DFT results

At the r²SCAN level, the (10-12) facet of Mg2CdO3 (P-3m1) shows an ionization energy of 5.26 eV.
According to r2SCAN+U, perovskite YTiO3 (Pnma) has a shear modulus of elasticity of 76 GPa and a Young's modulus of elasticity of 202 GPa.
At the r2SCAN+rVV10 level, the (010) facet of Hg5(SO4)S4 (P1) (remark: a learned potential puts a cut that couldn't be used 0.10 J/m² lower; the crystal distorts in a learned potential) shows an ionisation energy I at the semilocal level of 6.25 eV and a semilocal EA of 4.46 eV.
According to r²SCAN, the (100) facet of Y4Si2PO8Cl (P21/m) has an ionisation energy I at the semilocal level of 3.60 eV and a semilocal EA of 0.96 eV.
At the HSE06 level, Ba3Tb2O4(O2)2 (Cmce) (remark: 4f levels left out) shows a calculated direct band gap of 3.88 eV.
According to evGW0 from r2SCAN, BaPbSeBrF (P4/nmm) has an evGW0 direct band gap of 2.06 eV.
At the r²SCAN level, KAg3Au2 (P6/mmm) shows a shear modulus of elasticity of 27 GPa and a Young's modulus of elasticity of 72 GPa.
According to the study of a defect (r2SCAN, against HSE06's band edges, with one trapped carrier's self-interaction removed), the N_O defect in Cu2ScGaO4 (C2/c) has a ΔH_f of the defect at E_F = E_VBM + E_g/2 in its most favorable growth limit of 2.92 eV.